First-principles data

With ωB97M-V//ωB97X-D3(BJ), we obtain for the breakup of the free negative ion TaCl2Br2⁻ into TaCl2Br and Br⁻ fragments (remark: not checked against measurements; a ground state's spin is unsure) a dissociation energy (T = 0 K) of 2.55 eV.

Calculations on the gas-phase dissociation AlCl(NEt2) → AlCl + NEt2 with r²SCAN-D4//ωB97X-D3(BJ) (remark: not checked against measurements) yield a BDE at 0 K of 1.98 eV.

Calculations on an H atom (of a hydroxyl; nearest O at 1.033 and 1.51 Å; its O has Ga at 1.86 Å (which has 4 O), Ga at 1.90 Å (4 O)) at interstitial H (charge +1; as a hydroxyl; nearest metals Ga at 2.3 Å, Ga at 2.3 Å, Zn at 2.5 Å, In at 2.9 Å and In at 3.0 Å) in low-density amorphous InGaZnO4 (5.53 g/cm³) with r²SCAN (remark: such values missed their lab check, which had only other elements; a learned potential made the glass; includes a lasting rearrangement of the glass) yield a C_Q(²H) of 0.126 MHz and an EFG tensor asymmetry of 0.28.

With optB88-vdW//rev-vdW-DF2, we obtain for CH3NH2* → CH2NH2* + H* on Mo(111) (remark: the same calculation in rev-vdW-DF2 missed its lab check) a reaction barrier measured from the adsorbed reactant of 0.82 eV and a saddle-point energy with respect to the gaseous reactant of -0.46 eV.

Calculations on O-site vacancy in amorphous quaternary In–Ga–Zn–O, In:Ga:Zn = 2:1:1 (171-atom supercell, sample 7) with HISS + transition-state theory with r²SCAN prefactors (remark: a learned potential made the glass; not checked against measurements; the highest saddle's energy is only estimated; corrected for the glass's own relaxation) yield an E_a(D) of the defect (q = +2, 100–400 °C) of 1.34 eV and a lg(D_0 / cm² s⁻¹), charge state +2, Arrhenius fit over 100–400 °C of -1.6.

With RPBE, we obtain for vacancy-mediated ruthenium diffusion on the titanium sublattice in α-Ti (path: the lowest for long-range travel) (remark: a rival form or path lies close; the same calculation in PBEsol missed its lab check) a migration volume ΔV_m = ∂E_m/∂P of 0.0 Å3, a rate of change of the diffusion barrier with equibiaxial tensile strain in the (001) plane of 12 meV/%, a minimum strain derivative of the migration barrier over orientations, uniaxial stress along [100] (tensile strain positive) of -25 meV/% and a highest change in migration barrier per unit tensile strain over all orientations, uniaxial stress along [100] of 54 meV/%.

With HSE06, we obtain for an O atom (bonded to 2 Si at 1.63 Å with an angle of 130°; 5.9 Å into the amorphous SiO2 from the interface) in a stack of amorphous HfO2/amorphous SiO2 heterostructure (remark: one small model of the interface) an IAO atomic charge of oxygen in the electronic ground state of -0.91 e.

With r²SCAN, we obtain for cleavage on the (0001) plane of N4Si3 (P6_3/m) (beta-Si3N4 lattice, parted where the atomic layers are 1.45 Å apart, each half ending in a layer of Si and N) (remark: not checked against measurements) a rigid W_sep (both faces together, unrelaxed) of 7.67 J/m², an ideal cleavage strength (rigid separation) of 62.2 GPa, a displacement jump at peak traction of 0.45 Å and a rigid separation energy per cut bond of 4.00 eV.

With r²SCAN, we obtain for one N atom replacing one O atom in amorphous In-Zn oxide (In:Zn atomic ratio 1:1) (charge 0, with N bonded to Zn at 1.96 Å, Zn at 1.98 Å, Zn at 2.05 Å, In at 2.09 Å) (remark: a learned potential made the glass) a Bader charge of that N of -1.21 e.

With ωB97M-V//ωB97X-D3(BJ), we obtain for the gas-phase dissociation Mg(OH)(OMe)⁻ → Mg(OH) + OCH3⁻ (remark: not checked against measurements) a dissociation energy (T = 0 K) of 2.83 eV.

Calculations on N on O's site in amorphous In-Zn oxide (In:Zn = 5:1) (at an O site originally bonded to Zn at 2.07 Å, In at 2.16 Å, In at 2.19 Å, In at 2.33 Å) with HISS (remark: a learned potential made the glass; not checked against measurements, and a related check on crystals missed; one site in one model) yield a reaction energy ΔE for V_O (charge 0) + ½N2 → filled site (charge -1) with E_F at the conduction band minimum (negative if favourable) of -0.47 eV and a reaction energy ΔE for V_O (charge +2) + ½N2 → filled site (charge -1) with E_F at the conduction band minimum (negative if favourable) of 0.91 eV.

With r²SCAN+rVV10, we obtain for CO on the bare (101) surface of anatase TiO2 (molecularly adsorbed at 0.86 per nm²) a distortion energy of the surface on adsorption of 0.05 eV, a distortion energy of the adsorbate, E_dist,ads of 0.00 eV, an interaction energy of the strained adsorbate and surface in the distortion/interaction analysis of -0.56 eV, a nonlocal dispersion contribution to the adsorption energy of -0.12 eV, a zero-point vibrational energy difference upon adsorption of 0.05 eV and a highest harmonic vibrational frequency of the adsorbate of 2238 cm^-1.

Calculations on the gas-phase reaction ZrCl3(NiPr2) → ZrHCl3 + iPrN=CMe2 with transition-state theory on ωB97M(2)//PBE0-D3(BJ) (remark: not checked against measurements; the saddle lies below the separated products) yield a base-10 logarithm of the high-pressure limiting rate constant (in s⁻¹) at 200 °C of -5.9, a base-10 logarithm of the high-pressure limiting rate constant (in s⁻¹) at 300 °C of -2.5 and a base-10 logarithm of the high-pressure limiting rate constant (in s⁻¹) at 400 °C of -0.1.

With HSE06, we obtain for O vacancy in the vicinity of the a-InGaZn4O7/a-Al2O3 interface (1.4 Å into the amorphous InGaZn4O7 from interface 2, total charge 0, reaction: the O vacancy + H2 → 2 H on its cations) (remark: one path at one site in one model; not checked against measurements) a back-reaction barrier, E_b,rev of 1.29 eV.

With scalar-relativistic Hartree-Fock, we obtain for an isolated neutral Rb–Lu atom pair (lowest electronic state found, relative to the separated-atom limit) (remark: not checked against measurements) an E_int at R = 2.4 Å of 2.834 eV, an E_int at R = 2.6 Å of 1.651 eV, an E_int at R = 2.8 Å of 0.922 eV, an E_int at R = 3 Å of 0.464 eV and an E_int at R = 3.25 Å of 0.142 eV.

Calculations on a Ga atom (bonded to 4 O; 3.64 Å from the defect) at interstitial H (charge -1; as a hydroxyl; nearest metals Ga at 2.5 Å, Ga at 2.5 Å, Zn at 2.6 Å, Zn at 2.7 Å and Ga at 3.1 Å) in amorphous Ga-Zn oxide (Ga:Zn = 2:1) with HSE06 on r²SCAN geometries (remark: such values missed their lab check; a learned potential made the glass; metals trap two of the electrons, and in HSE06 such forms are almost never as stable as charge +1; includes a lasting rearrangement of the glass) yield a NQCC C_Q for Ga-71 of -19.7 MHz.

Calculations on the reaction O-H* + SiMe3(NMe2) → O-SiMe3* + HNMe2 (SiMe3(NMe2) = (dimethylamino)trimethylsilane) on (OH + H)/Si(100)-(2×1) (1 OH and 1 H per dimer, all OH on the same side of the row) (1.18 nm² supercell, gas pressure 10 Pa) with transition-state theory on ωB97M-V//r²SCAN+rVV10 (remark: not checked against measurements) yield an activation energy from the local Arrhenius slope for gaseous product desorption at 250 °C of 0.24 eV and a lg(k_des/s⁻¹) for gaseous product desorption, T = 250 °C of 12.8.

Calculations on antipolar o-ZrO2 (Pbca) with 3.12% Zn cation substitution compensated by 1.56% vacancies on the O sublattice (zero external stress, random alloy modelled by one Zr31ZnO63 SQS) with r²SCAN (remark: not checked against measurements) yield a shortest edge length of the pseudo-cubic unit cell of 5.042 Å, an intermediate edge length of the pseudocubic cell of 5.109 Å and a maximum pseudocubic lattice parameter of 5.262 Å.

Calculations on tetragonal (P42/nmc) Hf0.5Zr0.5O2 co-doped with La on 3.12% and Al on 3.12% of the cation sites, with compensating vacancies on 1.56% of the O sites (zero external stress, random alloy modelled by one Hf15Zr15LaAlO63 SQS) with r²SCAN+rVV10 (remark: the tetragonal cell is distorted, and is tetragonal only on average) yield a V/N_cation of 33.31 Å3.

With HSE06-D3//r²SCAN+rVV10, we obtain for AlCl3 adsorbed on 4H-SiC(000-1), with one H on each top C atom (coverage 1.02 per nm², intact) (remark: not checked against measurements) an E_ads (vs. ½ Al2Cl6) of 0.05 eV.

Calculations on HBr/Ru(0001), clean surface (molecularly adsorbed at 0.99 per nm²) with RPBE (remark: the same calculation in r2SCAN+rVV10 missed its lab check; at best metastable, as a reacted form is lower in r2SCAN+rVV10) yield an electronic adsorption energy ΔE_ads, exothermic negative of -0.01 eV.

Calculations on Co at the Σ27 (115)[1-10] symmetric tilt grain boundary in fcc Cu (substitutional solute on the Cu site, 3.01 atoms nm⁻²) with PBEsol + Landauer transport (remark: the same calculation in r2SCAN missed its lab check on pure metals' clean boundaries; may depend on the cell's size; the solute hardly binds there; the solute's site lies off the boundary plane; the functionals differ widely on the added resistance; what a magnetic solute adds depends strongly on the functional; may not be converged; the boundary changed form in its last relaxation) yield a spin-up specific resistance of 0.268 fΩ m² and a specific resistance for spin-down electrons of 0.796 fΩ m².

With PBE0-D3(BJ)//ωB97X-D3(BJ), we obtain for the exchange reaction Zn(C2H5)2(g) + Si2H6(g) → ZnH(C2H5)(g) + CH3CH2SiH2SiH3(g) (remark: not checked against measurements) an enthalpy change of the reaction at 298 K of -22.9 kJ/mol.

With rev-vdW-DF2//r²SCAN+rVV10, we obtain for an initially bare wurtzite ZnO(10-10) slab with 3.0 adsorbed HCl per nm² (lateral cell area of 1.34 nm²) a modification-induced vacuum level shift, measured against the potential deep inside the slab of 0.65 eV.